DFT results

formula	space group	system	theory	ionization potential [eV]
Ce3CI5	P-1	(010) surface, ending in I over I and CeI, from the bulk band edges	DFT-r2SCAN	4.01
tetragonal dipotassium pentafluoroaluminate (K2AlF5)	No. 123	(101) face, top layer 2 F, then KAl, from the bulk band edges	DFT-HSE06	9.65
tetragonal Sc2Sr3O6	No. 139	(103) face, top layer Sr, then 2 O, from the bulk band edges	DFT-r2SCAN	3.46
tetragonal In3Cu3SiSe8	No. 81	(102) face, top layer Se, then Cu and In2Se3, from the bulk band edges	r²SCAN+rVV10	5.47
BaPd2O3	I41/amd	(110) surface, ending in half a plane of Pd over BaO3, from the bulk band edges	DFT-r2SCAN	4.65
MgHfO3	R3c	(11-20) surface, ending in half a plane of O over O, half a plane of O and Mg2Hf2, from the bulk band edges	DFT-HSE06	8.27
Al2(SeO4)3	R-3	(0001) surface, ending in Al over 3 O and 3 O, from the bulk band edges	DFT-HSE06	10.41
tetragonal Cd4TeSe2S	No. 121	(102) face, top layer Cd4TeSe2S, then Cd4TeSe2S, from the bulk band edges	r²SCAN+rVV10	5.88
α-quartz-type gallium(III) arsenate	No. 152	(10-11) face, top layer half a plane of Ga, then GaO, from the bulk band edges	DFT-HSE06	10.16
monoclinic NbS4	No. 15	(10-1) face, top layer S, then 2 S and S, from the bulk band edges	DFT-HSE06	5.19
triclinic C11H18CdO10	No. 2	(101) face, top layer H (out of CdC11H5O5), then half a plane of H, O, 2 H, 2 H, half a plane of H, 2 O, CdC11H4O5 (out of CdC11H5O5) and 3 H, from the bulk band edges	r²SCAN+rVV10	5.44
orthorhombic selenium monosulfide (SeS)	No. 70	(133) face, top layer SeS, then SeS and SeS, from the bulk band edges	r²SCAN+rVV10	5.24
orthorhombic CuCaBaF6	No. 74	(010) face, top layer half a plane of F, then Cu, from the bulk band edges	DFT-r2SCAN	6.02
trigonal Bi2Mg2Ca	No. 164	(10-10) face, top layer half a plane of Ca, then MgBi, from the bulk band edges	r²SCAN+rVV10	3.21
dolomite-type SrSnB2O6	No. 148	(0001) face, top layer half a plane of Sr, then BO3, from the bulk band edges	DFT-HSE06	5.24
monoclinic bismuth triselenide (Bi2Se3)	No. 12	(100) face, top layer Se, then Bi and Se, from the bulk band edges	DFT-HSE06	5.73
triclinic GaInZnTeSe3	No. 1	(001) face, top layer half a plane of Ga, then 2 Se, from the bulk band edges	r²SCAN+rVV10	6.28
orthorhombic PtCoAgO4	No. 74	(001) face, top layer half a plane of Ag, then 2 O, from the bulk band edges	DFT-HSE06	6.46
rhombohedral MoLa6O12	No. 148	(21-31) face, top layer O, then O and 2 O, from the bulk band edges	DFT-HSE06	6.40
Mg2HgTe3	Cc	(010) surface, ending in MgHgTe2 over Mg2Te2, from the bulk band edges	r²SCAN+rVV10	5.87
monoclinic AgGeTaO5	No. 15	(110) face, top layer O, then AgGe, from the bulk band edges	DFT-r2SCAN	6.62
Sr4Te3S	P2/c	(010) surface, ending in 2 Te over 2 Sr, from the bulk band edges	r²SCAN+rVV10	4.88
tetragonal AlInAg2Te4	No. 82	(101) face, top layer Ag, then Te and Ag, from the bulk band edges	DFT-HSE06	5.51
MgCd2ZnTe4	I-4	(110) surface, ending in Te over MgCd, from the bulk band edges	r²SCAN+rVV10	5.60